First-principles data

TiTa$_{3}$Nb$_{2}$N$_{6}$ (R32)
functional: BLYP
heat of formation: -1.3 eV per atom

BaPt$_{3}$Ni$_{2}$ (P6/mmm)
functional: rev-vdW-DF2
remark: doubtful: it includes the strain energy of another functional's geometry
heat of formation: -0.4 eV per atom

diindium pentatelluride(I)
functional: SCAN
remark: doubtful: it includes the strain energy of another functional's geometry
heat of formation: -0.3 eV per atom
experiment: In2Te5 (phase not stated): formation enthalpy -175.3 kJ/mol, or -0.2596 eV/atom (298.15 K)

Ti$_{3}$TaSi$_{2}$ (Cmmm)
functional: MS1
remark: doubtful: it includes the strain energy of another functional's geometry
heat of formation: -0.5 eV per atom

TiMoS$_{4}$ (R3m)
functional: MS0
remark: doubtful: it includes the strain energy of another functional's geometry
heat of formation: -1.0 eV per atom

Al4Sb3P (P-43m)
functional: DFT-r2SCAN
heat of formation: -0.3 eV per atom

In4BiP3 (P-43m)
functional: DFT-HSE06
remark: doubtful: it includes the strain energy of another functional's geometry
heat of formation: -0.2 eV per atom

Ti3Ru4Cu (R-3m)
functional: rev-vdW-DF2
remark: doubtful: it includes the strain energy of another functional's geometry
heat of formation: -0.5 eV per atom

TaMoInC (P$\bar{3}$m1)
functional: DFT-r2SCAN
heat of formation: -0.3 eV per atom

WCu$_{2}$Ni (Pmmm)
functional: DFT-PBEsol
heat of formation: 0.2 eV per atom

TiNbS3Se (Cm)
functional: optB86b-vdW
remark: doubtful: it includes the strain energy of another functional's geometry
heat of formation: -1.2 eV per atom

TlAlPAs (P$\bar{4}$m2)
functional: DFT (LDA)
remark: doubtful: it includes the strain energy of another functional's geometry
heat of formation: -0.1 eV per atom

Ga$_{4}$NP$_{2}$As (R3m)
functional: DFT-PBEsol
heat of formation: -0.2 eV per atom

Co$_{2}$CuAl (Fm$\bar{3}$m)
functional: RPA@PBEsol
remark: doubtful: it includes the strain energy of another functional's geometry
heat of formation: -0.1 eV per atom

ordered Ba$_{0.5}$Sr$_{0.5}$LaPt$_{4}$ (Immm)
functional: DFT-HSE06
heat of formation: -1.0 eV per atom

ZnScS2 (R-3m)
functional: BEEF-vdW
heat of formation: -1.2 eV per atom

ScAg$_{5}$ (P$\bar{6}$2m)
functional: DFT-PBEsol
heat of formation: -0.1 eV per atom

CdIn$_{2}$SiO$_{6}$ (R3)
functional: DFT-HSE06
heat of formation: -1.8 eV per atom

BiAuF$_{6}$ (Fm$\bar{3}$m)
functional: DFT-r2SCAN
remark: doubtful: a missing or small moment may come from starting with too little spin, or none
heat of formation: -1.7 eV per atom

Zn2SnSiBiAs3 (P1)
functional: BEEF-vdW
heat of formation: -0.1 eV per atom

VFeO3 (R3)
functional: DFT-HSE06
remark: doubtful
heat of formation: -2.3 eV per atom

Hg$_{2}$SnPbAs$_{4}$ (I$\bar{4}$2m)
functional: SevenNet-0 (machine-learned potential)
heat of formation: 0.0 eV per atom

SbTeCl (P63mc)
functional: DFT (LDA)
heat of formation: -0.5 eV per atom

LaAgSn (P63mc)
functional: DFT-HSE06
heat of formation: -0.8 eV per atom

TaVRu$_{2}$ (P4/mmm)
functional: DFT-PBEsol
heat of formation: -0.2 eV per atom

YAlPAs (R3m)
functional: MS1
heat of formation: -0.9 eV per atom

La$_{2}$TlO$_{4}$F (C2/m)
functional: DFT-r2SCAN
heat of formation: -2.9 eV per atom

ordered AgPbBr$_{0.5}$Cl$_{2.5}$ (Cm)
functional: DFT-PBEsol
heat of formation: -0.8 eV per atom

Pd$_{2}$Si$_{3}$ (P6$_{3}$/mmc)
functional: OFR2
heat of formation: -0.3 eV per atom

Bi4SSeTe4 (Pm)
functional: r²SCAN+D3(BJ)
heat of formation: -0.3 eV per atom

La$_{2}$CoCuC (P4/mmm)
functional: vdW-DF
remark: doubtful: it includes the strain energy of another functional's geometry
heat of formation: -0.2 eV per atom

Hf2RuZn (Fm-3m)
functional: DFT-PBEsol
heat of formation: -0.4 eV per atom